1. Al vacancy near the interface of a SiO$_{2}$ layer on the polar faces of Al$_{0.25}$Ga$_{0.75}$N, 1.4 Å inside Al$_{0.25}$Ga$_{0.75}$N from its N-polar (000$\bar{1}$) interface with SiO$_{2}$ (interface 2), bonded to 4 N: HSE06 (remark: one site in one model; a metastable level; the defect moves or rebonds away from this site; includes a wider rearrangement of the stack; this method missed its lab check) +1/-1 trap level above the Al$_{0.25}$Ga$_{0.75}$N valence band edge 1.88 eV
2. Fe in #229, sheared along [11$\bar{1}$] on (112), cell otherwise free to relax: PBEsol (remark: past the first instability in PBEsol) energy increase ΔE relative to the unsheared crystal at 24.5% shear strain 155.2 meV/atom, energy increase ΔE relative to the unsheared crystal at 28% shear strain 193.6 meV/atom, energy increase ΔE relative to the unsheared crystal at 31.5% shear strain 234.4 meV/atom, energy increase ΔE relative to the unsheared crystal at 35% shear strain 276.9 meV/atom, energy increase ΔE relative to the unsheared crystal at 38.5% shear strain 318.9 meV/atom
3. GeS$_{2}$ (amorphous), reaction S-S + NH3 → S-NH2 + H-S of one molecule with one S-S bond, at one 2.02 Å bond picked as typical, with the attacked S bonded to 1 S and 1 Ge, and the leaving S to 1 S and 1 Ge at an angle of 105° to the bond, in the product: r2SCAN+rVV10 (remark: a learned potential made the glass) distance between the attacked and leaving S atoms 3.15 Å, r(S_attacked–N_molecule) 1.67 Å, separation of the migrating hydrogen from the molecule-derived nitrogen 4.97 Å, S(leaving)–H(transferred) distance 1.36 Å
4. zinc-blende GaP in F-43m, Cd on Ga's site next to a vacancy of P, charge +1, spin 1/2, about Cs symmetry, nucleus: Ga with 3 P at 2.31 to 2.32 Å, 4.3 Å from the atom with the most spin: DD-PBE0 on HSE06 geometries (remark: this charge is never the stable one) Voronoi spin population of the atom 0.143 electrons
5. an As dangling bond (backed by one As, one Ga and one In) with added SH near the interface of Al2O3 on As-terminated In0.5Ga0.5As(001), 0.9 Å into the In0.5Ga0.5As from interface 1, the upper As-terminated (001) face of In0.5Ga0.5As against Al2O3: r2SCAN (remark: one site in one model; one charge is only metastable; a lower structure may be missing; the passivant doesn't stay bonded at the defect; the defect moves or rebonds away from this site; the same calculation in HSE06 missed its lab check) -1/-2 trap level above the In$_{0.5}$Ga$_{0.5}$As valence band edge 0.34 eV
6. a 3-atom Mn cluster on Ag(111), unreacted with the surface: RPBE (remark: the same calculation in r2SCAN+rVV10 missed its lab check) E(heaped or upright) − E(flat-lying) 0.81 eV
7. OH on Cp-precovered Ir(111) (1.9 Cp/nm²), 1.61 nm² surface supercell: r2SCAN+rVV10//rev-vdW-DF2 (remark: the same calculation in rev-vdW-DF2 missed its lab check on clean surfaces; the layer has a lower arrangement that the search missed; the clean surface's cell may differ in width) adsorption energy relative to that on the clean surface (positive = destabilized) -0.08 eV
8. gaseous La(SiH3)Cl2, name: dichloro(silyl)lanthanum: binary-encounter-Bethe (BEB) theory on G0W0 levels//ωB97X-D3(BJ) (remark: not checked against measurements) 10 eV total electron ionisation (EI) cross-section 0.434 Å², 12 eV total electron ionisation (EI) cross-section 1.25 Å², 15 eV total electron ionisation (EI) cross-section 4.62 Å², 20 eV total electron ionisation (EI) cross-section 9.17 Å², 30 eV total electron ionisation (EI) cross-section 14.4 Å², 50 eV total electron ionisation (EI) cross-section 17.9 Å²
9. abstraction Si(CH$_{3}$)$_{4}$(g) + F(g) → Si(CH$_{2}$)(CH$_{3}$)$_{3}$(g) + HF(g): ωB97M-V//ωB97X-D3(BJ) heat of reaction ΔH at 298 K -135.7 kJ mol⁻¹, reaction free energy ΔG at 100 °C and 1 bar -153.4 kJ mol⁻¹, reaction free energy ΔG at 200 °C and 1 bar -157.9 kJ mol⁻¹, reaction free energy ΔG at 300 °C and 1 bar -162.4 kJ mol⁻¹, reaction free energy ΔG at 400 °C and 1 bar -166.9 kJ mol⁻¹
10. In-Ga-Zn oxide (amorphous, 3:1:1 metal atomic ratio), O atom (bonded to 4 In; 3.23 Å from the defect) at interstitial H (charge -1; as H on metal; nearest metals In at 1.7 Å, Ga at 2.4 Å, Ga at 2.9 Å, In at 2.9 Å and In at 3.2 Å): r2SCAN (remark: such values missed their lab check; a learned potential made the glass; usually not the lowest form at this charge; the sign means little, as η is near 1) ¹⁷O quadrupole coupling C_Q (eQV_zz/h) 1.74 MHz, quadrupolar asymmetry 0.91
11. HfZrO$_{4}$ in #7, complex of a W-for-Hf substitution and a Ga-for-Hf substitution, polar orthorhombic phase, Hf and Zr in alternate (001) planes, charge -2, spin 3/2, about C1 symmetry, nucleus: Zr with 7 O at 2.04 to 2.25 Å, 3.43 Å from the atom with the most spin: PBEsol on HSE06 geometries (remark: hardly checked against measurements for such a metal; the isotropic part lacks core polarization) ⁹¹Zr anisotropic hyperfine coupling constant b (A∥ = a + 2b) 0.29 MHz
12. sulfur atom replacing aluminum at the Σ3 [1$\bar{1}$0](111) symmetric tilt grain boundary in IrAl of CsCl type, solute coverage of one atom per 0.62 nm²: PBEsol (remark: not checked against measurements) energy of the solute at its most stable segregation site minus that on a substitutional site in bulk IrAl -1.45 eV
13. zinc-blende BP in F-43m, Ni on B's site, charge +1, no free-carrier scattering, 1e20 defects/cm³: r2SCAN + T-matrix and Boltzmann transport (remark: this method missed its lab check on dopants that give free carriers; rough, as its electronic state depends on the k-points) mode-averaged phonon-defect scattering rate at 1.5 THz with only the interatomic force constants (IFCs) perturbed 0.75 ns⁻¹, mode-averaged phonon-defect scattering rate at 2 THz with only the interatomic force constants (IFCs) perturbed 2.8 ns⁻¹, mode-averaged phonon-defect scattering rate at 3 THz with only the interatomic force constants (IFCs) perturbed 25 ns⁻¹, mode-averaged phonon-defect scattering rate at 4 THz with only the interatomic force constants (IFCs) perturbed 170 ns⁻¹, mode-averaged phonon-defect scattering rate at 6 THz with only the interatomic force constants (IFCs) perturbed 170 ns⁻¹, mode-averaged phonon-defect scattering rate at 8 THz with only the interatomic force constants (IFCs) perturbed 150 ns⁻¹
14. alpha-Ga2O3 in R-3c, Rh on Ga's site, with the pure elements as reservoirs: r2SCAN with HSE06 band edges (remark: not checked against measurements) defect formation energy at mid-gap 3.20 eV, most stable charge state with the Fermi level at midgap 0.00 e
15. amorphous In-Ga-Zn oxide (In:Ga:Zn = 2:1:3), Ga atom (bonded to 4 O; 3.80 Å from the defect) at an O vacancy holding one H (charge -1; as H on metal; the missing O was bonded to 1 In and 2 Zn; nearest metals Zn at 1.2 Å, In at 1.8 Å, Zn at 2.0 Å, Zn at 3.2 Å and Zn at 3.3 Å): r2SCAN (remark: such values missed their lab check; a learned potential made the glass; it may ionize in a larger cell; metals trap two of the electrons, and in HSE06 such forms are almost never as stable as charge +1) C_Q(⁷¹Ga) -12.1 MHz, quadrupolar asymmetry 0.61
16. bare, unpassivated NiSi(010) (space group No. 62, Pnma setting, b shortest), C atom (bonded to 3 H and O; one of 4 alike) of intact adsorbed Ti(OMe)4, surface coverage 0.89 nm⁻²: PBEsol ΔSCF on r2SCAN+rVV10 geometries (remark: not checked against measurements; the thin slab distorts; the surface is metastable, as it has a lower form; partly dissociated, with a bond stretched by over 18%) core-level C 1s binding-energy shift (relative to C bonded to 3 H and O in gaseous Ti(OMe)4, after adding the adsorbate-free surface's work function) -0.48 eV
17. MFM capacitor at V = 0 (film: Pca21 Hf$_{0.5}$Zr$_{0.5}$O$_{2}$ (001), both electrodes: TiN (111) with Ti termination), 8 cation planes thick, ordered alloy, rock-salt TiN strained to fit the film, abrupt single-domain model, polarization counted from cubic fluorite, with Ta in place of the metal of the electrode's first plane at its top interface, polarized toward the top interface, at the interface that the polarization points away from: r2SCAN+rVV10 (remark: not checked against measurements) number of contacts per unit area between film Hf and electrode Ti atoms 12.6 per nm², minimum distance between Hf in the film and Ti in the electrode 2.95 Å, mean contact distance d(Hf_film–Ti_electrode) 3.42 Å
18. solid Gd(C10H10F7O2)3(bipy) (C10H10F7O2 has SMILES CC(C)(C)C(=O)C=C([O-])C(F)(F)C(F)(F)C(F)(F)F), hypothetical molecular crystal built by substitution into the Dy analogue's structure, P21/c, 4 f.u. per primitive cell: rev-vdW-DF2 mean r(Gd–O) 2.345 Å, mean r(Gd–N) 2.553 Å, smallest intermolecular F–C separation 3.00 Å, shortest intermolecular H···H distance 2.17 Å, smallest intermolecular F–H separation 2.46 Å
19. MoC in #187, Bi diffusion via vacancies, C sublattice, paired with V_C, rich limits at the elemental references or the onset of spontaneous vacancy formation, other compounds not considered: PBEsol on r2SCAN geometries (remark: the same calculation in r2SCAN missed its lab check; diffusion in real samples may be far faster) E$_{a}$ for diffusion, equilibrium c$_{v}$, Mo-rich 4.93 eV, E$_{a}$ for diffusion, equilibrium c$_{v}$, C-rich 5.38 eV
20. β-Si3N4(10-10) with 4.5 NH2 and 4.5 NH per nm², Zr atom (bonded to 4 Cl, and to 2 N of the surface) of intact adsorbed ZrCl4, coverage 0.76 per nm²: r2SCAN ΔSCF on r2SCAN+rVV10 geometries (remark: its lab check passed, but had no case like this; its calibration, in a metal, may not carry over; less sure for a transition metal in a compound) E$_{B}$(Zr 3d5/2) (adsorbate-free surface E$_{vac}$ = 0, calibrated to one experimental line) 186.24 eV
21. baddeleyite-type HfO$_{2}$, complex of a Ta-for-Hf substitution and a La-for-Hf substitution, lowest-energy structure taken separately for each charge: r2SCAN (remark: the supercell may bias an open shell's anisotropy; not checked against measurements) dE_f/dε_∥ ((001) biaxial strain, tension positive, charge state -1, E$_{F}$ = E$_{VBM}$) -250 meV/%, strain coefficient of the formation energy for uniaxial stress along [100], tension positive, charge state q = -1, E$_{F}$ = VBM -116 meV/%
22. Zr-N cleavage by aqueous OH⁻ etchant on surface-oxidized Zr nitride (surface cluster model Zr(OH)$_{3}$-NHZr(OH)$_{3}$), 3 additional explicit water molecules, 1 M etchant, hydrolysis: B3LYP-D4/C-PCM (remark: this method missed its lab check; the metal has fewer neighbors than in many solids, so may react far more easily than its film; the metal may hold too few waters; ωB97M-V's barriers on metals are below measured ones; forms with a further bridge, which can be much lower, were left out) increase in Gibbs energy at 25 °C across the pair of points setting the barrier in ωB97M-V 55.9 kJ mol⁻¹
23. single Ga atom on free-standing graphene with a six-atom vacancy (one ring removed) whose 6 edge atoms are each terminated by one F: r2SCAN+rVV10 (remark: this method missed its lab check) transition-state energy relative to the isolated atom, for passage through the sheet -0.50 eV, formation energy of the pass-through transition state, referenced to bulk Ga 2.54 eV, energy difference between the penetration transition state and an adatom on the pristine sheet, positive if the transition state is higher 0.49 eV
24. third transition state in the aqueous cleavage of the Si-Sb bond of SiH2(OH)-SbH2 (a cluster model of antimony-doped silicon) by HF2⁻ with NH4⁺, 3 further explicit waters, etchant at 1 mol/L, its parts already together, associative path; at this point: H transfer: B3LYP-D4/C-PCM Si-Sb bond distance (bond to the leaving group) 4.945 Å, imaginary frequency magnitude 996 1/cm
25. gaseous CuF(hfac), name: fluoro(hexafluoroacetylacetonato)copper: B2GP-PLYP-D3(BJ)//ωB97X-D3(BJ) (remark: not checked against measurements; the double hybrid and the other functionals disagree) EA_v 3.21 eV, vertical photodetachment energy of the anion 4.65 eV
26. Ta$_{5}$N$_{6}$ in #193, interstitial Sb atom: PBEsol on r2SCAN geometries (remark: not checked against measurements; it pushes an atom of Ta off its site) dissolution energy of Sb, referenced to bulk Sb 6.75 eV
27. gas-phase dissociative electron attachment e⁻ + MnCp(CO)(N2) → MnCp(N2)⁻ (as loosely held pieces) + CO: r2SCAN-D4//ωB97X-D3(BJ) (remark: not checked against measurements; a ground state's spin is unsure) thermochemical onset at 0 K 1.45 eV
28. zinc blende Al0.67Sc0.33N with C on 2.08% of the anion sites and O on 2.08% of the anion sites, zero stress, one Al$_{32}$Sc$_{16}$CN$_{46}$O special quasirandom structure (SQS): r2SCAN+rVV10 effective coordination number around Al 4.0, average bond length l$_{av}$ of Al 1.912 Å, effective coordination number around Sc 4.0, average bond length l$_{av}$ of Sc 2.073 Å, effective coordination number around N 3.8, average bond length l$_{av}$ of N 1.950 Å
29. alpha-Al$_{2}$O$_{3}$ in #167, Ag-for-Al substitution, total magnetization (μB): 2 for q = 0, 1 for q = -1: DD-r2SCAN E(0/-1) - E$_{VBM}$ 3.75 eV, E$_{CBM}$ - E(0/-1) 6.40 eV
30. substitutional Al at the Ta site in an amorphous Ta$_{2}$O$_{5}$ stack between TiN(001) electrodes with 5.2 extra O/nm², 7-fold O-coordinated site in a-Ta$_{2}$O$_{5}$, 10.0 Å from the electrode's outermost plane at interface 1, 8.6×10¹³ cm⁻²: LAK (remark: one site in one model) formal charge state of the defect at the electrode's E$_{F}$ -2 e, Bader electron transfer from the defect to the electrode -0.60, net Bader charge of the Al atom 2.61 e
31. La$_{3}$Cd$_{2}$As$_{6}$ in #12, r²SCAN geometry, b < c < a setting: r2SCAN + SOC + Boltzmann transport with a constant relaxation time (remark: the same calculation in r2SCAN missed its lab check on Hall coefficients for a constant mean free path; the mean Hall coefficient's sign depends on the scattering that is assumed; so anisotropic that a polycrystal's value can lie far from the mean; numerically unsure, as it hardly conducts in one direction) orientation-averaged normal Hall coefficient at 295 K (low field, negative for n-type conduction) 1.75 ×10⁻¹⁰ m³/C
32. single interstitial Ga atom in a-Al$_{3}$O$_{3}$N, averaged over the lowest-energy site in each cell: DD-PBE0 on r2SCAN geometries (remark: not checked against measurements; a learned potential made the glass; charge or spin leaves the guest in some cells; an electronic state is unsure) E(+1/0) - E$_{VBM}$ 5.01 eV